Computed values

We ran HSE on a neutral Ba vacancy (site 1 of 2) in Ba3FeSn2O9 in P-3m1 (30-atom cell, from the pure elements) (remark: doubtful: it includes the strain energy of another functional's geometry) and found that its defect formation energy is 10.32 eV.
We ran DFT-LDA on a neutral Cu-on-Au antisite (10-fold site) in CaAu10Cu2 in P-1 (26-atom cell, from the pure elements) (remark: doubtful: it includes the strain energy of another functional's geometry) and found that its defect formation energy is 0.11 eV.
We ran r²SCAN on a neutral copper monovacancy (site 1 of 2) in RbCuCl₃ in C2/c, #15 (supercell size: 40 atoms, reference: pure elements) and found that its defect formation energy is 2.67 eV.
When a neutral Zn vacancy (site 1 of 4) in YPd4Zn8 in C2/m (26-atom cell, from the pure elements) is calculated with r²SCAN+rVV10, the defect formation energy is 1.04 eV.
When a neutral Si vacancy (site 2 of 3) in La2Rh3GaSi4 in P-4m2 (30-atom cell, from the pure elements) is calculated with GGA-PBEsol, the defect formation energy is 2.19 eV.
We ran r²SCAN+D4 on a neutral Zn vacancy (site 3 of 7) in CdZn7O8 in P3m1 (48-atom cell, from the pure elements) and found that its defect formation energy is 6.44 eV.
We ran MACE-MPA-0 (machine-learned potential) on a neutral O vacancy in LaOH in F-43m (24-atom cell, from the pure elements) and found that its defect formation energy is 6.29 eV.
When a neutral oxygen interstitial in Mo₆MnTe₆ in C2/m, #12 (supercell size: 26 atoms, reference: pure elements) is calculated with r²SCAN+rVV10 (remark: not the ground state), the defect formation energy is -0.35 eV.
We ran BLYP+D3 on a neutral sulfur monovacancy in CsBiSTe in R3m, #160 (supercell size: 28 atoms, reference: pure elements) (remark: doubtful: it includes the strain energy of another functional's geometry) and found that its defect formation energy is 3.04 eV.
When neutral strontium on the bismuth site in Sr₃Bi₂Se₆ in R-3m, #166 (supercell size: 33 atoms, reference: pure elements) is calculated with r²SCAN+D3(BJ), the defect formation energy is -2.90 eV.
We ran PET-OMat-S (machine-learned potential) on a neutral Mg interstitial in MgZn5SeTe5 in P3m1 (36-atom cell, from the pure elements) and found that its defect formation energy is 1.88 eV.
When a neutral germanium self-interstitial in Sr₂IrPt₃Ge₄ in P-4m2, #115 (supercell size: 30 atoms, reference: pure elements) is calculated with r²SCAN+SOC (remark: doubtful: it includes the strain energy of another functional's geometry), the defect formation energy is 2.61 eV.
We ran r²SCAN+SOC on a neutral antimony monovacancy in Mg₂Pt₅Sb in Pbam, #55 (supercell size: 32 atoms, reference: pure elements) (remark: doubtful: it includes the strain energy of another functional's geometry) and found that its defect formation energy is 1.55 eV.
We ran GGA-PBEsol on a neutral Ni-on-Sb antisite (4-fold site) in La2IrNi4Sb3 in P-4m2 (30-atom cell, from the pure elements) and found that its defect formation energy is 1.37 eV.
We ran MS0 on a neutral fluorine interstitial in Hf₂ZrTiO₈ in P-42m, #111 (supercell size: 24 atoms, reference: pure elements) (remark: doubtful: it includes the strain energy of another functional's geometry) and found that its defect formation energy is 0.76 eV.
We ran r²SCAN on a neutral hydrogen interstitial in SrRuIrO₆ in P312, #149 (supercell size: 27 atoms, reference: pure elements) (remark: doubtful) and found that its defect formation energy is -0.78 eV.
We ran MACE-MPA-0 (machine-learned potential) on a neutral Au vacancy in NaAuO2 in P21/m (32-atom cell, from the pure elements) and found that its defect formation energy is 2.49 eV.
When a neutral Ar interstitial in SrPtPoO6 in P312 (27-atom cell, from the pure elements) is calculated with GGA-PBEsol, the defect formation energy is 2.40 eV.
We ran r²SCAN on a neutral carbon monovacancy (next to 4 Sc and 2 Ta) in ScTaC₂ in Pmmn, #59 (supercell size: 32 atoms, reference: pure elements) and found that its defect formation energy is 0.86 eV.
We ran HSE on neutral barium on the lithium site in NaLiBa₂H₆ in P4/mmm, #123 (supercell size: 40 atoms, reference: pure elements) (remark: doubtful: it includes the strain energy of another functional's geometry) and found that its defect formation energy is 3.38 eV.
When neutral tantalum on the lanthanum site in LaTa₃O₉ in Pnma, #62 (supercell size: 52 atoms, reference: pure elements) is calculated with r²SCAN+rVV10 (remark: doubtful: it includes the strain energy of another functional's geometry), the defect formation energy is 6.78 eV.
When a neutral zinc monovacancy (site 4 of 6) in ordered ZnSe₀.₁₂₅Te₀.₈₇₅ in Cm, #8 (supercell size: 32 atoms, reference: pure elements) is calculated with rev-vdW-DF2 (remark: doubtful: it includes the strain energy of another functional's geometry), the defect formation energy is 1.91 eV.
When a neutral xenon interstitial in CsAgSnCl₆ in P312, #149 (supercell size: 27 atoms, reference: pure elements) is calculated with GGA-PBEsol, the defect formation energy is 0.57 eV.
When a neutral lanthanum monovacancy in LaAuGa₂ in R-3m, #166 (supercell size: 32 atoms, reference: pure elements) is calculated with r²SCAN, the defect formation energy is 3.89 eV.
We ran PET-OMat-S (machine-learned potential) on neutral palladium on the nickel site in Pd₃Ni in P4/mmm, #123 (32-atom supercell, Pd-rich conditions) and found that its defect formation energy is 0.19 eV.
When a neutral Zn-on-Ag antisite (14-fold site) in LaAg9Zn3 in P-1 (26-atom cell, from the pure elements) is calculated with GGA-PBEsol, the defect formation energy is 0.01 eV.
We ran r²SCAN+D3(BJ) on neutral rhodium on the zirconium site in Zr₄RhGa in I422, #97 (supercell size: 24 atoms, reference: pure elements) and found that its defect formation energy is -0.05 eV.
We ran SOGGA on a neutral silicon monovacancy in SiBi₃O₇ in P6₃, #173 (supercell size: 44 atoms, reference: pure elements) (remark: doubtful: it includes the strain energy of another functional's geometry) and found that its defect formation energy is 10.04 eV.
We ran r²SCAN on a neutral hydrogen interstitial in Y₈SbAs₃Te₄ in R-3m, #166 (supercell size: 32 atoms, reference: pure elements) and found that its defect formation energy is 0.05 eV.
We ran PBEsol+D3(BJ) on a neutral S vacancy (next to 4 Zn) in CdZn2S2Se in P63mc (48-atom cell, from the pure elements) (remark: doubtful: it includes the strain energy of another functional's geometry) and found that its defect formation energy is 4.06 eV.
When a neutral antimony monovacancy (site 1 of 2) in ScSb in P6₃/mmc, #194 (32-atom supercell, Sb-rich conditions) is calculated with HSE (remark: doubtful: it includes the strain energy of another functional's geometry), the defect formation energy is 3.52 eV.
When a neutral Zn-on-Hg antisite (site 2 of 2) in Hg2Zn3Se5 in Cm (30-atom cell, from the pure elements) is calculated with GGA-PBEsol, the defect formation energy is -1.02 eV.